- decomposition of SiBrI* into SiI* and Br* over Si/Ti-terminated TiSi₂(131) in the C54 phase (lattice constants ordered a < b < c): rev-vdW-DF2 (remark: the barrier may be far too high, as the path may not begin at the reactant's lowest pose; the saddle is mainly another motion than the bond's breaking) Br-Si bond length in the transition state (breaking bond) 2.33 Å, absolute value of the transition-state imaginary frequency, frozen slab 42 1/cm, q_ads(TS), net Bader charge -0.46 e, ΔZPE‡ (forward) -0.01 eV
- elementary step SiBr₄* + * → SiBr₃* + Br* on tetragonal WSi₂(112) with Si termination: rev-vdW-DF2 Br-Si bond length in the transition state (breaking bond) 2.45 Å, absolute value of the transition-state imaginary frequency, frozen slab 88 1/cm, q_ads(TS), net Bader charge -0.41 e, ΔZPE‡ (forward) -0.04 eV
- decomposition of adsorbed SiBr₄ to adsorbed SiBr₃ and adsorbed Br on the silicon-terminated (101̄1) face of hexagonal MoSi₂: rev-vdW-DF2 (remark: the surface itself rearranges) Br-Si bond length in the transition state (breaking bond) 2.58 Å, absolute value of the transition-state imaginary frequency, frozen slab 39 1/cm, q_ads(TS), net Bader charge -0.40 e, ΔZPE‡ (forward) -0.03 eV
- the reaction SiBr2I* → SiBrI* + Br* on Si-terminated Mo5Si3(110): rev-vdW-DF2 (remark: the saddle has no imaginary mode on a rigid slab) Br-Si bond length in the transition state (breaking bond) 2.42 Å, q_ads(TS), net Bader charge -0.38 e, ΔZPE‡ (forward) 0.01 eV